DFT results

zinc-blende GaSb (space group F-43m), Br on Sb's site
functional: DD-RSH-CAM
remark: an unsure finite-size correction; spin-orbit coupling matters here, and is left out
(2+/+) charge transition level above the VBM: 0.52 eV
(2+/+) charge transition level below the CBM: 0.50 eV

wurtzite beryllium oxide (space group P63mc), substitutional P on the Be site (P_{Be}), q = +1, without phonon-carrier scattering, orientational average
functional: r²SCAN + T-matrix and Boltzmann transport
remark: this method missed its lab check on dopants that give free carriers; the defect's scattering is probably a little low
threshold defect concentration (10% decrease in lattice thermal conductivity κ_lat, 300 K): 4e+18 per cm³
threshold defect concentration (50% decrease in lattice thermal conductivity κ_lat, 300 K): 4.3e+19 per cm³

an O vacancy near the interface of HfO2/SiO2 on Si(001) (model 2), 1.1 Å into the amorphous HfO2 from interface 3, the second interface of SiO2 with HfO2, at a site bonded to 2 Hf + 1 Si
functional: HSE06
remark: one site in one model; one charge is only metastable; includes a wider rearrangement of the stack; not converged with the cell's size; a lower structure may be missing; this method missed its lab check
Et − Ev (+2/+1), Si: 1.72 eV
trap level depth Ec − Et for the +2/+1 transition, relative to Ec of silicon: -0.60 eV
+2/+1 trap level above the valence band edge of amorphous HfO2: 4.55 eV
energy from the +2/+1 transition level up to the amorphous HfO2 CBM: 1.00 eV
+2/+1 trap level above the valence band edge of amorphous SiO2: 5.31 eV
energy from the +2/+1 transition level up to the amorphous SiO2 CBM: 2.16 eV

an extra Pt atom in amorphous HfO2, charge 0, mean over cells
functional: r²SCAN
remark: a learned potential made the glass
Q_Bader(Pt) at the initial minimum of the migration path: -0.07 e
net magnetic moment (spin) before the hop: 0.0 μB
d_min(Pt–X), X = any atom, migration initial state: 2.02 angstrom
lattice strain energy of the amorphous network before the migration jump: 1.23 eV

(101) surface of α-cristobalite SiO2 with 4.9 Q³ silanols per nm², reaction O-TiBr3* + H2O → O-TiBr2(OH)* + HBr (co-reactant's ligand exchange; following O-H* + TiBr4 → O-TiBr3* + HBr; the grafted Ti is bonded to one O of the surface), periodic cell with a 1.63 nm² cross section
functional: r²SCAN+rVV10
vacuum-referenced highest occupied level of the reacted slab once any volatile product has desorbed: -7.92 eV
lowest unoccupied eigenvalue of the final-state slab (E_vac = 0, any gas-phase product removed): -3.97 eV
reaction-induced change in the cell's outward surface dipole, with any gaseous byproduct removed, relative to the surface before the step: -0.12 e Å

α-NbO2 (space group I41/a), interstitial Cu, in the growth that favours it most, with chemical potentials relative to the elements of 0 eV for Cu
functional: r²SCAN with HSE06 band edges
remark: a lower state may be missing; not checked against measurements
formation energy in the +3 charge state with the Fermi level at the valence band maximum: 0.15 eV

a-In–Ga–Zn–O with cation ratio In:Ga:Zn = 2:3:1, O atom (neighbours Ga at 1.83 Å (which has 4 O), Zn at 1.89 Å (5 O), In at 2.16 Å (5 O); 2.97 Å from the defect) at an O vacancy (charge 0; the missing O was bonded to 2 In and 1 Ga; nearest metals Ga at 1.5 Å, In at 2.4 Å, In at 2.5 Å, Zn at 2.9 Å and Ga at 2.9 Å)
functional: HSE06 on r²SCAN geometries
remark: such values missed their lab check; a learned potential made the glass; the sign means little, as η is near 1
NQCC C_Q for ¹⁷O: 4.53 MHz
asymmetry parameter η of the electric field gradient tensor: 0.97

one Pb adatom on Cl/Si(100)-(2×1) with Cl–Si–Si–Cl dimers
functional: HSE06//r²SCAN+rVV10
remark: the same calculation in r2SCAN+rVV10 missed its lab check on barriers; the adatom is metastable, as it's lower once it enters or rearranges the surface; may depend on the cell and k-mesh
activation energy for adatom hopping along the easiest direction: 0.703 eV